First-principles data

We ran r2SCAN on Mn3Ni2O8 (C2/m, no. 12) and found that its shear modulus G is 84 GPa and its Young's modulus is 215 GPa. When Ru3O8 (Cmmm) is calculated with r2SCAN, the shear modulus G is 58 GPa and the Young's modulus is 156 GPa. We ran r2SCAN on RuCo4La (Cmmm, no. 65) and found that its shear modulus G is 46 GPa and its Young's modulus is 125 GPa. When V4CP2 (Pbam, no. 55) is calculated with r2SCAN, the shear modulus G is 117 GPa and the Young's modulus is 293 GPa. We ran r2SCAN on ThBeN2 (I-42d, no. 122) and found that its shear modulus G is 55 GPa and its Young's modulus is 147 GPa. When NiRb2O3 (Cmcm, no. 63) is calculated with r2SCAN, the shear modulus G is 15 GPa and the Young's modulus is 39 GPa. We ran r2SCAN on TcTe2O6 (Pmmn, no. 59) and found that its shear modulus G is 35 GPa and its Young's modulus is 89 GPa. We ran r2SCAN on NiNb3 (Pm-3n, no. 223) and found that its shear modulus G is 85 GPa and its Young's modulus is 221 GPa.